Computed values

| formula | case | method | monoclinic angle β [deg] | unit-cell volume per cation site [Å³] |
|---|---|---|---|---|
| monoclinic Hf₀.₅Zr₀.₅O₂, space group P21/c, with Sr on 6.25% and Ta on 12.5% of cation sites | stress-free, one quasi-random Hf13Zr13Ta4Sr2O64 cell | r2SCAN+rVV10 | 99.0 | 34.87 |